rhombohedral ordered Hg0.5Zn0.5S [R3m, #160] (pair: Hg Zn) was studied in PET-MAD, in a cluster expansion on structures that the potential relaxed and DFT didn't (remark: not scaled to DFT), where its antisite concentration at 1000 K from a DFT-scaled cluster expansion of a machine-learned potential equals 50 % and its ordering energy from an MLIP-based cluster expansion, scaled to DFT equals -19 meV per atom.
Within r2SCAN meta-GGA, the (001) face of monoclinic Ba2W3O10 [C2/m, #12] is found to have a surface formation energy of 0.7 J m⁻².
monoclinic Mg2CdSe3 [Cc, #9] was studied in Boltzmann equation in r2SCAN+rVV10, where its κL,max/κL,min at room temperature (r2SCAN, BTE) equals 1.16, its lattice thermal conductivity along the least conductive direction at room temperature (dispersion-corrected r2SCAN) equals 4.95 W/(m K), its average phonon broadening relative to mode frequency at room temperature from the BTE with the r2SCAN functional equals 1.01 % and its average κL at room temperature (BTE, r2SCAN) equals 5.30 W/(m K).
Within r2SCAN meta-GGA, orthorhombic ScPdZn [Pnma, #62] is found to have a shear modulus μ of 34 GPa and an E of 93 GPa.